* rhombohedral InGa$_3$BSb$_5$ (R3m, no. 160): GGA-PBEsol formation energy 0.11 eV per atom
* VPdAl2 (P4/mmm): DFT-LDA formation energy -0.49 eV per atom
* rhombohedral ScInC (R-3m, no. 166): SevenNet-0 (machine-learned potential) (remark: doubtful: it relaxed to a cell whose proportions differ from the given one's by over 8%) formation energy 0.08 eV per atom
* orthorhombic Cs$_2$Pb$_2$I$_4$ClBr (Amm2, no. 38): GGA-PBEsol formation energy -1.29 eV per atom
* WMoRu2 (P4/mmm): PET-OMat-S (machine-learned potential) formation energy 0.06 eV per atom
* A15 V$_3$As: WC formation energy -0.49 eV per atom
* MgHfO3 (R3c): RPA@r²SCAN (remark: doubtful: it includes the strain energy of another functional's geometry) formation energy -3.46 eV per atom
* monoclinic CsInS$_2$ (C2/c, no. 15): GGA-PBEsol formation energy -0.95 eV per atom
* Pt2GaSi (P4/mmm): SCAN+rVV10 (remark: doubtful: it includes the strain energy of another functional's geometry) formation energy -0.43 eV per atom
* trigonal Cs$_3$ClBr$_2$ (P-3m1, no. 164): r²SCAN formation energy -2.15 eV per atom
* tetragonal Al$_2$PtPd (P4/mmm, no. 123): HSE (remark: doubtful: it includes the strain energy of another functional's geometry) formation energy -1.08 eV per atom
* TaTi3S4Se4 (P3m1): r²SCAN+D3(BJ) formation energy -1.23 eV per atom